Computed values

Calculations on the reaction [C8H17O3P]H* + MoCl5 → [C8H17O3P]MoCl4* + HCl at a full inhibitor layer of octylphosphonic acid (bound by OctPO3H2 + NH2* → PC8H18O3* + NH3; 4.3 per nm²) on a-Si3N4 with 4.3 NH2/nm² and 4.3 NH/nm² (1.16 nm² cell, gas at 10 Pa) with transition-state theory on rev-vdW-DF2//r2SCAN+rVV10 (remark: not checked against measurements; a chelated product may be lower; from a constrained structure, not a true saddle; its edge-sharing tetrahedra may be unusually reactive; one patch of a glass that a learned potential made; the products lie above the transition state; the slab has a lower form; with estimated vibrations) yield a log10 of the net rate per site in s⁻¹ at 250 °C, for this reaction in the absence of competing ones of -21.3, a log10 of the net rate per site in s⁻¹ at 400 °C, for this reaction in the absence of competing ones of -17.0 and a log10 of the net rate per site in s⁻¹ at 550 °C, for this reaction in the absence of competing ones of -14.2.

With transition-state theory on ωB97M-V//r2SCAN+rVV10, we obtain for the reaction O-H* + TiBr4 → O-TiBr3* + HBr at a full inhibitor layer of (dimethylamino)trimethylsilane (bound by SiMe3(NMe2) + H* → SiC3H9* + C2H7N; 0.7 per nm²) on methylated amorphous SiO2 (a model of SiOCH), with 2.8 Si-CH3 and 1.4 OH per nm² (1.45 nm² cell, gas at 10 Pa) (remark: not checked against measurements; one patch of a glass that a learned potential made; the slab may have a lower form; with estimated vibrations) a log10 of the net rate per site in s⁻¹ at 250 °C, for this reaction in the absence of competing ones of -4.8, a log10 of the net rate per site in s⁻¹ at 400 °C, for this reaction in the absence of competing ones of -3.7 and a log10 of the net rate per site in s⁻¹ at 550 °C, for this reaction in the absence of competing ones of -3.0.

Calculations on the reaction SiH(NMe2)3 → Si(NMe2)3* + H* (SiH(NMe2)3 = tris(dimethylamino)silane) at a full inhibitor layer of (dimethylamino)trimethylsilane (bound by SiMe3(NMe2) → SiC5H14N* + ½ H2; 1.9 per nm²) on bare Ru(0001) surface (1.57 nm² cell, gas at 10 Pa) with transition-state theory on r2SCAN+rVV10 (remark: not checked against measurements; from a constrained structure, not a true saddle; the inhibitors move aside, over an unknown barrier; the top may be a constrained point on the way into the layer; with estimated vibrations) yield a log10 of the net rate per site in s⁻¹ at 150 °C, for this reaction in the absence of competing ones of -6.3, a log10 of the net rate per site in s⁻¹ at 250 °C, for this reaction in the absence of competing ones of -5.6 and a log10 of the net rate per site in s⁻¹ at 350 °C, for this reaction in the absence of competing ones of -5.0.

Calculations on the reaction O-H* + GeCl4 → O-GeCl3* + HCl on a-Al2O3 with an OH site density of 7.2 sites/nm² (1.11 nm² cell, gas at 10 Pa) with transition-state theory on HSE06-D3(BJ)//r2SCAN+rVV10 (remark: r2SCAN+rVV10 missed its lab check on sticking probabilities; includes a surface proton's move; one patch of a glass that a learned potential made; the slab has a lower form) yield a log10 of the net rate per site in s⁻¹ at 150 °C, for this reaction in the absence of competing ones of 4.2, a log10 of the net rate per site in s⁻¹ at 250 °C, for this reaction in the absence of competing ones of 4.2, a log10 of the net rate per site in s⁻¹ at 350 °C, for this reaction in the absence of competing ones of 4.0 and a log10 of the net rate per site in s⁻¹ at 450 °C, for this reaction in the absence of competing ones of 3.6.

With transition-state theory on r2SCAN+rVV10, we obtain for the reaction Mo(C6H6)2 → C12H11Mo* + H* (by C-H scission) at a full inhibitor layer of (dimethylamino)trimethylsilane (bound by SiMe3(NMe2) → SiC5H14N* + ½ H2; 2.0 per nm²), less one molecule per cell, on bare W(110) surface (1.48 nm² cell, gas at 10 Pa) (remark: not checked against measurements; a structure isn't fully relaxed; assumes that the H is carried off; with estimated vibrations) a log10 of the net rate per site in s⁻¹ at 150 °C, for this reaction in the absence of competing ones of 4.2, a log10 of the net rate per site in s⁻¹ at 250 °C, for this reaction in the absence of competing ones of 4.2 and a log10 of the net rate per site in s⁻¹ at 350 °C, for this reaction in the absence of competing ones of 4.1.